{"compound": "YNi2Ga", "space_group": "No. 194", "method": "BEEF-vdW", "density of states within about 0.2 eV of the Fermi energy [states/eV per atom]": 0.598}
{"compound": "FeCSi", "space_group": "C2/m", "system": "on the lattice of FeBSi", "method": "GGA-PBEsol", "density of states within about 0.2 eV of the Fermi energy [states/eV per atom]": 0.645, "spin polarization near the Fermi level [%]": -47.13, "largest local magnetic moment (spin contribution) [μ_B]": 0.424}
{"compound": "Ta3Mo5", "space_group": "No. 44", "system": "under biaxial strain of -1% in the (100) plane", "method": "GGA-PBEsol", "density of states within about 0.2 eV of the Fermi energy [states/eV per atom]": 0.479, "E_strain [meV per atom]": 5.374, "avg. in-plane stress (+ = tension) [GPa]": -5.247}
{"compound": "MgIn2GeN4", "space_group": "No. 25", "method": "r²SCAN", "density of states within about 0.2 eV of the Fermi energy [states/eV per atom]": 0.025}
{"compound": "In2NAs", "space_group": "No. 160", "method": "r²SCAN", "density of states within about 0.2 eV of the Fermi energy [states/eV per atom]": 0.160}
{"compound": "YFeSn", "space_group": "No. 129", "system": "at the lattice parameters of YFeGe", "method": "PBEsol+SOC", "density of states within about 0.2 eV of the Fermi energy [states/eV per atom]": 1.020, "largest local magnetic moment (spin contribution) [μ_B]": 0.474, "largest absolute orbital contribution to an atom's magnetic moment [μ_B]": 0.020}
{"compound": "Pt5NiZn4", "space_group": "No. 123", "method": "BEEF-vdW", "density of states within about 0.2 eV of the Fermi energy [states/eV per atom]": 0.580, "largest local magnetic moment (spin contribution) [μ_B]": 0.733}
{"compound": "ordered Al2S1.5SeTe0.5", "space_group": "No. 8", "method": "r2SCAN+D3(BJ)", "density of states within about 0.2 eV of the Fermi energy [states/eV per atom]": 0.106}
{"compound": "NbMoTe4", "space_group": "No. 38", "system": "uniaxially strained by -0.8% along [100]", "method": "rev-vdW-DF2", "density of states within about 0.2 eV of the Fermi energy [states/eV per atom]": 0.638, "E_strain [meV per atom]": 0.620, "uniaxial stress σ (positive in tension) [GPa]": -0.849}
{"compound": "LaCu3Sb2", "space_group": "No. 164", "method": "GGA-PBEsol", "density of states within about 0.2 eV of the Fermi energy [states/eV per atom]": 0.122}
{"compound": "LaPdGeN", "space_group": "No. 129", "method": "r²SCAN", "density of states within about 0.2 eV of the Fermi energy [states/eV per atom]": 0.395}
{"compound": "CdGeBi2", "space_group": "No. 122", "system": "at the lattice parameters of HgGeBi2", "method": "LDA", "density of states within about 0.2 eV of the Fermi energy [states/eV per atom]": 0.122}
{"compound": "Co3Ni3Sn2", "space_group": "No. 160", "method": "GGA-PBEsol", "remark": "doubtful: the average over energy may be far from the value at the Fermi level itself, and can even change the other way", "density of states within about 0.2 eV of the Fermi energy [states/eV per atom]": 1.432}
{"compound": "MoCo2Ti", "space_group": "I4/mmm", "method": "revTPSS", "density of states within about 0.2 eV of the Fermi energy [states/eV per atom]": 1.134, "Fermi-surface average of vF [10⁵ m/s]": 3.282}
{"compound": "Ta3Co5", "space_group": "No. 65", "system": "uniaxially strained by -3.6% along [010]", "method": "r²SCAN", "density of states within about 0.2 eV of the Fermi energy [states/eV per atom]": 0.854, "E_strain [meV per atom]": 12.07, "uniaxial stress σ (positive in tension) [GPa]": -8.007}
{"compound": "LaIrAs", "space_group": "No. 109", "system": "uniaxially strained by -4.5% along [100]", "method": "optB88-vdW", "remark": "doubtful: the average over energy may be far from the value at the Fermi level itself, and can even change the other way", "density of states within about 0.2 eV of the Fermi energy [states/eV per atom]": 0.555}
{"compound": "WAs2", "space_group": "No. 12", "method": "r²SCAN", "density of states within about 0.2 eV of the Fermi energy [states/eV per atom]": 0.359}
{"compound": "Ti3VB4", "space_group": "No. 8", "system": "uniaxially strained by +1.5% along [100]", "method": "LAK", "density of states within about 0.2 eV of the Fermi energy [states/eV per atom]": 0.428}
{"compound": "Ti2TaCu3", "space_group": "Cmmm", "system": "on the lattice of Ti2TaAl3", "method": "r²SCAN", "density of states within about 0.2 eV of the Fermi energy [states/eV per atom]": 1.026}
{"compound": "Hf4Co", "space_group": "No. 72", "method": "r²SCAN", "density of states within about 0.2 eV of the Fermi energy [states/eV per atom]": 0.891}
{"compound": "ordered Ta0.5Nb0.5O2", "space_group": "No. 160", "method": "HISS+SOC", "density of states within about 0.2 eV of the Fermi energy [states/eV per atom]": 0.743}
{"compound": "TaFe2S4", "space_group": "No. 8", "system": "at the lattice parameters of VFe2S4", "method": "r²SCAN", "remark": "doubtful: the cells may be in different spin or electronic states, so their differences needn't come from the stated change", "density of states within about 0.2 eV of the Fermi energy [states/eV per atom]": 0.479}
{"compound": "Co4CuIn3", "space_group": "No. 156", "method": "BLYP", "density of states within about 0.2 eV of the Fermi energy [states/eV per atom]": 1.198, "spin polarization near the Fermi level [%]": -63.64, "largest local magnetic moment (spin contribution) [μ_B]": 1.612}
{"compound": "Cu6InSn", "space_group": "No. 187", "method": "LDA", "density of states within about 0.2 eV of the Fermi energy [states/eV per atom]": 0.291}
{"compound": "AgCu5", "space_group": "No. 164", "method": "LDA", "density of states within about 0.2 eV of the Fermi energy [states/eV per atom]": 0.297}
{"compound": "Zr3NiO", "space_group": "No. 63", "method": "EV93", "density of states within about 0.2 eV of the Fermi energy [states/eV per atom]": 0.707}
{"compound": "ordered Hf0.5Ti0.5Zr2Si2", "space_group": "No. 83", "system": "under biaxial strain of -2% in the (001) plane", "method": "MGGAC", "density of states within about 0.2 eV of the Fermi energy [states/eV per atom]": 0.831}
{"compound": "Hf3NiO", "space_group": "No. 63", "method": "r²SCAN", "density of states within about 0.2 eV of the Fermi energy [states/eV per atom]": 0.626, "Voigt–Reuss–Hill shear modulus [GPa]": 87.87, "Young's modulus (Voigt–Reuss–Hill average) [GPa]": 226.4, "ν (Hill average)": 0.288, "longitudinal sound speed in the polycrystalline material [km/s]": 4.740, "vt (polycrystal) [km/s]": 2.586}
{"compound": "InSc2Ni", "space_group": "P4/mmm", "method": "AM05", "density of states within about 0.2 eV of the Fermi energy [states/eV per atom]": 0.619, "Fermi-surface average of vF [10⁵ m/s]": 4.314}
{"compound": "Cr2Cu5Ni", "space_group": "No. 139", "system": "at the lattice parameters of Cr2Co5Ni", "method": "GGA-PBEsol", "density of states within about 0.2 eV of the Fermi energy [states/eV per atom]": 0.689, "spin polarization near the Fermi level [%]": 7.38, "largest local magnetic moment (spin contribution) [μ_B]": 2.890}
{"compound": "Ir2CuAl4", "space_group": "No. 166", "system": "under biaxial strain of +0.5% in the (0001) plane", "method": "r²SCAN", "density of states within about 0.2 eV of the Fermi energy [states/eV per atom]": 0.228, "E_strain [meV per atom]": 0.807, "avg. in-plane stress (+ = tension) [GPa]": 1.840}
{"compound": "Pt3HgIn2", "space_group": "No. 123", "system": "under biaxial strain of +1.5% in the (001) plane", "method": "r²SCAN", "density of states within about 0.2 eV of the Fermi energy [states/eV per atom]": 0.426, "avg. in-plane stress (+ = tension) [GPa]": 0.479}